Calculated properties

formula, space group, system, functional, remark, result, experiment
KBa2BiO5, Immm, -1% biaxial strain in the (010) plane, r2SCAN meta-GGA, -, mean electronic relative permittivity 3.909; long-wavelength refractive index (mean over directions) 1.977, -
cubic ordered Al0.25In0.75P, P-43m, uniaxial strain ε = -3% along [111], GGA-PBEsol, doubtful, mean electronic relative permittivity 10.25; long-wavelength refractive index (mean over directions) 3.201, -
Tl2CdGeS4, I-42m, -, GGA-PBEsol, doubtful, mean electronic relative permittivity 8.288; long-wavelength refractive index (mean over directions) 2.879, -
α′-Ga2S3, Cc, -, r²SCAN+D3(BJ)-ATM, -, mean electronic relative permittivity 5.460; long-wavelength refractive index (mean over directions) 2.337, "Ga2S3 (γ, F-43m): electronic permittivity = 5.8 (298 K, infrared reflectivity)"
HP-Bi2O3, -, +1.6% biaxial strain parallel to (0001), AK13, -, mean electronic relative permittivity 5.697; long-wavelength refractive index (mean over directions) 2.387; birefringence (extraordinary less ordinary index) 0.048, unstrained Bi2O3 (cubic): refractive index = 2.42 (at 589 nm)
cubic SnAg3KSe4, P-43m, -, GGA-PBEsol, doubtful, mean electronic relative permittivity 5.777; long-wavelength refractive index (mean over directions) 2.404, -
tetragonal SnZnNa2S4, I-42m, -, r2SCAN meta-GGA, -, mean electronic relative permittivity 4.219; long-wavelength refractive index (mean over directions) 2.054, -
monoclinic GaAlCuS3Br, Cm, -, GGA-PBEsol, doubtful, mean electronic relative permittivity 6.213; long-wavelength refractive index (mean over directions) 2.493, -
LaInF4, C2/c, -, GGA-PBEsol, -, mean electronic relative permittivity 2.865; long-wavelength refractive index (mean over directions) 1.692, -
orthorhombic PbS2, Pnnm, -, GGA-PBEsol, doubtful, mean electronic relative permittivity 11.41; long-wavelength refractive index (mean over directions) 3.379, -
orthorhombic NbAlO4, Pnc2, -, AK13, -, mean electronic relative permittivity 4.606; long-wavelength refractive index (mean over directions) 2.146, -
cubic Ag3CsBr4, Pm-3m, -, GGA-PBEsol, doubtful, mean electronic relative permittivity 5.275; long-wavelength refractive index (mean over directions) 2.297, -
MgCdSe2, P-4m2, -1.5% biaxial strain in the (100) plane, GGA-PBEsol, doubtful, mean electronic relative permittivity 6.005; long-wavelength refractive index (mean over directions) 2.451, -
K3InP2, Ibam, -, GGA-PBEsol, doubtful, mean electronic relative permittivity 6.718; long-wavelength refractive index (mean over directions) 2.592, -
orthorhombic TaZn2N3, Cmc21, -, GGA-PBEsol, -, mean electronic relative permittivity 7.042; long-wavelength refractive index (mean over directions) 2.654, -
orthorhombic LiC2N3, Cmcm, -, SOGGA, -, mean electronic relative permittivity 3.067; long-wavelength refractive index (mean over directions) 1.751, -
tetragonal ZnCdMg2Se4, P-4m2, -1% biaxial strain parallel to (110), r²SCAN+D3(BJ), -, mean electronic relative permittivity 5.212; long-wavelength refractive index (mean over directions) 2.283, -
tetragonal Li4Rb2KCsTe4, I4mm, +0.75% biaxial strain parallel to (001), HLE16, -, mean electronic relative permittivity 3.542; long-wavelength refractive index (mean over directions) 1.882; birefringence (extraordinary less ordinary index) -0.076, -
Rb2HfBr4I2, C2/m, -1.2% uniaxial strain along [010], N12, -, mean electronic relative permittivity 3.470; long-wavelength refractive index (mean over directions) 1.863, -
trigonal MoAl2SrBa2O9, P-3m1, -, GGA-PBEsol, -, mean electronic relative permittivity 5.169; long-wavelength refractive index (mean over directions) 2.274, -
K2HfCl2I4, C2/m, -, r²SCAN+D3(BJ)-ATM, -, mean electronic relative permittivity 3.624; long-wavelength refractive index (mean over directions) 1.904, -
triclinic Zn2Ag4Si2Se3S5, P1, -, GGA-PBEsol, doubtful, mean electronic relative permittivity 7.351; long-wavelength refractive index (mean over directions) 2.711, -
Li2SnF6, P-31m, -, DFT-LDA, -, mean electronic relative permittivity 2.232; long-wavelength refractive index (mean over directions) 1.494; birefringence (extraordinary less ordinary index) 0.003, -
monoclinic ordered KI0.5Br1.5, C2/m, -, GGA-PBEsol, -, mean electronic relative permittivity 2.944; long-wavelength refractive index (mean over directions) 1.716, -